First-principles data

rhombohedral LaGaO3 in R-3c, +1.5% uniaxial strain along [0001]; r2SCAN+D4 (remark: doubtful); hole mass (harmonic mean over directions): 1.640 m_e
Ba2ZrTiO6 in P4/mmm, at 8 GPa; PBEsol (remark: doubtful); hole mass (harmonic mean over directions): 1.129 m_e
ordered Mg$_{0.25}$Zn$_{0.75}$O in Cm, biaxially strained by +1.5% in the (001) plane; PW91; hole mass (harmonic mean over directions): 0.619 m_e; energy relative to the unstrained cell: 2.974 meV/atom; mean in-plane stress, positive in tension: 2.486 GPa
BaAl$_2$SnO$_6$ in R32, at 2.5 gigapascals; WC (remark: doubtful: the gap is so narrow that the bands may be inverted); hole mass (harmonic mean over directions): 0.990 m_e
ordered Hf$_{0.25}$Zr$_{0.25}$Ti$_{0.5}$O$_2$ in Pm, ε_[010] = +1.5%, uniaxial; WC (remark: doubtful); hole mass (harmonic mean over directions): 6.293 m_e
TaSbO$_5$ in I4mm; PBEsol (remark: doubtful); hole mass (harmonic mean over directions): 1.442 m_e
ordered Cd$_{0.75}$Mg$_{0.25}$S$_{0.5}$Se$_{0.5}$ in Cmm2; PBEsol+D3(BJ); hole mass (harmonic mean over directions): 0.331 m_e
Ba3ZrTi2O9 in P4mm, +2.4% uniaxial strain along [100], other dimensions held; PBEsol (remark: doubtful); hole mass (harmonic mean over directions): 1.305 m_e